formula & symmetry & functional & result \\
\hline
ScMgIr4 & F-43m & DFT (r2SCAN) & mean Bader atomic volume of scandium 10.7 Å3; mean Bader atomic volume of magnesium 5.8 Å3; mean Bader atomic volume of iridium 20.6 Å3 \\
monoclinic Ba$_4$Co$_6$F$_{19}$ (barium cobalt fluoride) & C2 & r2SCAN+U & bulk modulus B$_0$ 66 GPa \\
tetragonal LaRhPdSb$_2$ (lanthanum rhodium palladium antimonide) & P4/nmm & DFT (r2SCAN) & nearest-neighbour Rh–Sb distance 2.59 angstrom; nearest-neighbour Pd–Sb distance 2.71 angstrom; nearest-neighbour La–Pd distance 3.46 angstrom \\
YSc2MgN & P4/mmm & DFT (r2SCAN) & average imaginary part of the interband relative permittivity (800–2500 nm) 19 \\